Ti5Ta2Nb (space group Fmm2); DFT (r2SCAN); magnitude of C_Q(Nb): 40.1 MHz; highest zero-field quadrupole resonance frequency of the Nb nuclei: 6.16 MHz
Ag2InSe2S (space group Cc); r²SCAN+rVV10; magnitude of C_Q(S): 6.82 MHz; highest zero-field quadrupole resonance frequency of the S nuclei: 3.45 MHz
TiNbPd2 (space group P4/mmm); DFT (r2SCAN); magnitude of C_Q(Nb): 12.7 MHz; highest zero-field quadrupole resonance frequency of the Nb nuclei: 2.12 MHz; electric field gradient (EFG) V_zz at palladium nuclei: 0.29 ×10²¹ V/m²; (V_xx − V_yy)/V_zz at the Pd site: 0.35; magnitude of C_Q(Pd): 4.55 MHz; highest zero-field quadrupole resonance frequency of the Pd nuclei: 1.34 MHz
Zn2Al (space group I4/mmm); DFT (r2SCAN); magnitude of C_Q(Al): 2.29 MHz; highest zero-field quadrupole resonance frequency of the Al nuclei: 0.686 MHz
ScHf2Co (space group Cmcm); DFT (r2SCAN); magnitude of C_Q(Hf): 941 MHz; highest zero-field quadrupole resonance frequency of the Hf nuclei: 195 MHz; electric field gradient (EFG) V_zz at cobalt nuclei: -3.15 ×10²¹ V/m²; (V_xx − V_yy)/V_zz at the Co site: 0.67; magnitude of C_Q(Co): 32.0 MHz; highest zero-field quadrupole resonance frequency of the Co nuclei: 6.53 MHz
Ba2PdGe (space group Amm2); DFT (r2SCAN); magnitude of C_Q(Ge): 14.2 MHz; highest zero-field quadrupole resonance frequency of the Ge nuclei: 2.33 MHz
YFe2AlC (space group Cmcm); DFT (r2SCAN); magnitude of C_Q(Al): 8.12 MHz; highest zero-field quadrupole resonance frequency of the Al nuclei: 2.21 MHz; electric field gradient (EFG) V_zz at carbon nuclei: -2.39 ×10²¹ V/m²; (V_xx − V_yy)/V_zz at the C site: 0.16
Sr2ZnWO6 (space group I4/m); DFT (r2SCAN); magnitude of C_Q(Zn): 1.87 MHz; highest zero-field quadrupole resonance frequency of the Zn nuclei: 0.562 MHz; electric field gradient (EFG) V_zz at tungsten nuclei: 2.62 ×10²¹ V/m²; (V_xx − V_yy)/V_zz at the W site: 0.00
Rb2TcI4Cl2 (space group C2/m); r²SCAN+rVV10; magnitude of C_Q(Tc): 16.4 MHz; highest zero-field quadrupole resonance frequency of the Tc nuclei: 2.73 MHz; electric field gradient (EFG) V_zz at iodine nuclei: 48.2 ×10²¹ V/m²; (V_xx − V_yy)/V_zz at the I site: 0.11; magnitude of C_Q(I): 801 MHz; highest zero-field quadrupole resonance frequency of the I nuclei: 240 MHz
BaV2SbO8 (space group P-3); r²SCAN+U; magnitude of C_Q(V): 1.62 MHz; highest zero-field quadrupole resonance frequency of the V nuclei: 0.347 MHz; electric field gradient (EFG) V_zz at antimony nuclei: -3.34 ×10²¹ V/m²; (V_xx − V_yy)/V_zz at the Sb site: 0.00; magnitude of C_Q(Sb): 43.9 MHz; highest zero-field quadrupole resonance frequency of the Sb nuclei: 13.2 MHz
Ca2Cu5Zn4 (space group Fmmm); DFT (r2SCAN); magnitude of C_Q(Zn): 13.6 MHz; highest zero-field quadrupole resonance frequency of the Zn nuclei: 4.00 MHz
CaPtIn2 (space group Cmcm); DFT (r2SCAN); magnitude of C_Q(In): 144 MHz; highest zero-field quadrupole resonance frequency of the In nuclei: 23.9 MHz
SrNiAs2 (space group Cmcm); DFT (r2SCAN); magnitude of C_Q(Ni): 7.09 MHz; highest zero-field quadrupole resonance frequency of the Ni nuclei: 3.56 MHz
ZrTa2Mn9 (space group R-3m); DFT (r2SCAN); magnitude of C_Q(Ta): 245 MHz; highest zero-field quadrupole resonance frequency of the Ta nuclei: 47.3 MHz
VOTe (space group Pmmn); r²SCAN+rVV10; magnitude of C_Q(O): 0.702 MHz; highest zero-field quadrupole resonance frequency of the O nuclei: 0.209 MHz; electric field gradient (EFG) V_zz at tellurium nuclei: 34.6 ×10²¹ V/m²; (V_xx − V_yy)/V_zz at the Te site: 0.74
HoZnAsO (space group P4/nmm); DFT (r2SCAN); magnitude of C_Q(As): 18.9 MHz; highest zero-field quadrupole resonance frequency of the As nuclei: 9.46 MHz; electric field gradient (EFG) V_zz at oxygen nuclei: 0.44 ×10²¹ V/m²; (V_xx − V_yy)/V_zz at the O site: 0.00; magnitude of C_Q(O): 0.271 MHz; highest zero-field quadrupole resonance frequency of the O nuclei: 0.081 MHz
SrIr2Zn (space group R-3m); DFT (r2SCAN); magnitude of C_Q(Zn): 34.1 MHz; highest zero-field quadrupole resonance frequency of the Zn nuclei: 10.2 MHz
La2PtO2 (space group I4/mmm); DFT (r2SCAN); magnitude of C_Q(O): 0.485 MHz; highest zero-field quadrupole resonance frequency of the O nuclei: 0.145 MHz
KCuMgSe2 (space group P2/c); r²SCAN+rVV10; magnitude of C_Q(Cu): 52.6 MHz; highest zero-field quadrupole resonance frequency of the Cu nuclei: 27.0 MHz; electric field gradient (EFG) V_zz at magnesium nuclei: 0.83 ×10²¹ V/m²; (V_xx − V_yy)/V_zz at the Mg site: 0.08; magnitude of C_Q(Mg): 3.98 MHz; highest zero-field quadrupole resonance frequency of the Mg nuclei: 1.19 MHz
Lu2GeBr2 (space group R-3m); r²SCAN+rVV10; magnitude of C_Q(Ge): 0.265 MHz; highest zero-field quadrupole resonance frequency of the Ge nuclei: 0.044 MHz; electric field gradient (EFG) V_zz at bromine nuclei: -2.61 ×10²¹ V/m²; (V_xx − V_yy)/V_zz at the Br site: 0.00; magnitude of C_Q(Br): 19.5 MHz; highest zero-field quadrupole resonance frequency of the Br nuclei: 9.75 MHz
Cs3KNa2I6 (space group C2/m); r²SCAN+rVV10; magnitude of C_Q(Na): 0.469 MHz; highest zero-field quadrupole resonance frequency of the Na nuclei: 0.243 MHz
BaSr2Al2Sb4 (space group C2/m); r²SCAN+rVV10; magnitude of C_Q(Sr): 13.6 MHz; highest zero-field quadrupole resonance frequency of the Sr nuclei: 2.24 MHz; electric field gradient (EFG) V_zz at aluminum nuclei: -1.18 ×10²¹ V/m²; (V_xx − V_yy)/V_zz at the Al site: 0.10; magnitude of C_Q(Al): 4.18 MHz; highest zero-field quadrupole resonance frequency of the Al nuclei: 1.25 MHz
NbMnRu2 (space group P4/mmm); DFT (r2SCAN); magnitude of C_Q(Mn): 8.06 MHz; highest zero-field quadrupole resonance frequency of the Mn nuclei: 2.41 MHz; electric field gradient (EFG) V_zz at ruthenium nuclei: -5.32 ×10²¹ V/m²; (V_xx − V_yy)/V_zz at the Ru site: 0.08; magnitude of C_Q(Ru): 59.2 MHz; highest zero-field quadrupole resonance frequency of the Ru nuclei: 17.7 MHz
Ti2NiAs2 (space group P63/mmc); DFT (r2SCAN); magnitude of C_Q(Ni): 8.75 MHz; highest zero-field quadrupole resonance frequency of the Ni nuclei: 4.38 MHz